ZnO in P63mc (wurtzite structure, under a constant hydrostatic pressure of 8 GPa, in shear on (0001) along [1-100], other stresses relaxed, stress and strain counted from the hydrostatic state) was studied in r²SCAN, where its true shear stress (at 1.4% shear strain) equals 0.45 GPa, its true shear stress (at 3.5% shear strain) equals 1.12 GPa, its true shear stress (at 7% shear strain) equals 2.18 GPa, its true shear stress (at 10.5% shear strain) equals 3.17 GPa, its true shear stress (at 14% shear strain) equals 4.01 GPa and its true shear stress (at 17.5% shear strain) equals 4.72 GPa.
Within HSE, a-InGaZnO (In:Ga:Zn = 2:3:1) with one O atom replaced by N (mean over 6 sites with 1 In + 2 Ga around the replaced O) (remark: a learned potential made the glass; not checked against measurements, and a related check on crystals missed; a single hole may be bound too weakly) is found to have an effective correlation energy U of -0.05 eV.
Within r2SCAN+rVV10//rev-vdW-DF2, H<sub>2</sub>O* + Cl* → HCl* + OH* on Mo(110) (5.3 Cl/nm² precoverage) (1.12 nm² cell) (remark: the same calculation in rev-vdW-DF2 missed its lab check on clean surfaces' barriers; the saddle has no imaginary mode on a rigid slab; the layer rearranges into a higher form than its reference, and a lower one may exist; the clean surface's value is doubtful) is found to have an energy of the transition state less that on the clean surface, both relative to the gas of 0.41 eV.
Within HSE, a H interstitial adjacent to an O vacancy (H<sub>i</sub>–V<sub>O</sub>) in ordered Hf<sub>0.5</sub>Zr<sub>0.5</sub>O<sub>2</sub> in Pc (on the O site with 2 Hf + 1 Zr neighbours at a mean 2.11 Å, net spin 1 μB at charge +2 and 0 μB at charge +1, in a metastable form at charge +1) (remark: one charge is never the lowest (negative U); the pair isn't bound at some charges; such values missed their lab check) is found to have a relaxation energy (charge +2, from the geometry of charge +1) of 0.96 eV, a Huang Rhys factor (charge +2, from the geometry of charge +1) of 30, an effective phonon energy (charge +2, along the +2/+1 configuration coordinate) of 26 meV, a relaxation energy (charge +1, from the geometry of charge +2) of 0.87 eV, a Huang Rhys factor (charge +1, from the geometry of charge +2) of 27 and an effective phonon energy (charge +1, along the +2/+1 configuration coordinate) of 25 meV.
the gas-phase abstraction Cu(P(CH3)3)(acac) + Cl → Cu(CH3C(O)CHC(CH2)O)(P(CH3)3) + HCl (acac: acetylacetonate) was studied in ωB97X-D3(BJ), where its reaction entropy at 298 K and 1 bar equals 23.9 J/(mol K) and its zero-point contribution to the reaction enthalpy equals -17.3 kJ/mol.
InGaZnO4 (R3m) with As on 11.1% of the Zn sites (1.4×10²¹ cm⁻³) (crystal with Ga and Zn in separate layers, periodic array of neutral dopants, at the undoped r2SCAN lattice, site symmetry 1, no spin-orbit coupling) was studied in TASK on r2SCAN geometries (remark: the same calculation in HSE06 missed its lab check; another form is close in energy, and other methods may prefer it), where its calculated change in the band gap on doping (between the host-like band edges) equals 0.115 eV.
Within ωB97M-V//r2SCAN+rVV10, C2H4 adsorbed on bare MgO(100) (coverage 0.71 per nm², intact) is found to have an adsorption energy (negative if bound) of -0.32 eV.
a Si dangling bond backed by two C and one O near the interface of SiO<sub>2</sub> on the (001) face of 3C-SiC (0.8 Å into the 3C-SiC from interface 1, total charge 0, reaction: Si• + HF → Si-F + H) was studied in HISS (remark: one path at one site in one model; the released atom ends up bonded, not free; not checked against measurements), where its forward barrier equals 1.60 eV.
Si3Ge (P-4m2) with Tl on 4.17% of the Si sites (1.5×10²¹ cm⁻³) (ordered alloy, periodic array of neutral dopants, site beside 2 Si and 2 Ge, at the undoped r2SCAN lattice, site symmetry mm2, no spin-orbit coupling) was studied in r²SCAN (remark: not checked against measurements; another form is close in energy, and other methods may prefer it), where its shift on doping of the lowest level into which the valence band edge splits equals -0.904 eV, its spectral weight of the lowest level into which the valence band edge splits equals 7 %, its shift on doping of the second-lowest level into which the valence band edge splits equals -0.794 eV, its spectral weight of the second-lowest level into which the valence band edge splits equals 9 %, its shift on doping of the third-lowest level into which the valence band edge splits equals 0.296 eV and its spectral weight of the third-lowest level into which the valence band edge splits equals 41 %.
polar orthorhombic Hf<sub>0.5</sub>Zr<sub>0.5</sub>O<sub>2</sub> (space group Pca2₁) (clamped to the polar phase's (101) plane at +2% biaxial strain, in its own lowest orientation, one quasi-random Hf16Zr16O64 cell) was studied in r2SCAN+rVV10, where its effective coordination number of Hf equals 6.7, its mean bond length of Hf equals 2.144 Å, its effective coordination number of Zr equals 6.7, its mean bond length of Zr equals 2.155 Å, its effective coordination number of O equals 3.4 and its mean bond length of O equals 2.149 Å.
Si-site Cr (Cr<sub>Si</sub>) in orthorhombic N<sub>2</sub>OSi<sub>2</sub> in Cmc2<sub>1</sub> (charge +1, spin 1/2, about C1 symmetry, nucleus: Si with 1 O at 1.61 Å and 3 N at 1.71 to 1.75 Å, 3.12 Å from the atom with the most spin) was studied in HSE, where its net spin on the atom (in its Voronoi cell) equals 0.007 electrons, its net s spin on the atom (in its PAW sphere) equals 0.002 electrons, its net p spin on the atom (in its PAW sphere) equals 0.004 electrons and its net d spin on the atom (in its PAW sphere) equals 0.001 electrons.
An O atom (bonded to 1 In and 3 Zn; 3.33 Å from the defect) at interstitial H (charge +1; as a hydroxyl; nearest metals Ga at 2.4 Å, Zn at 2.6 Å, In at 3.0 Å, Ga at 3.1 Å and Zn at 3.3 Å) in amorphous phase of In-Ga-Zn-O with 1:3:2 cation stoichiometry was studied in LAK on r2SCAN geometries (remark: such values missed their lab check; a learned potential made the glass), where its quadrupole coupling C_Q of ¹⁷O equals -2.13 MHz.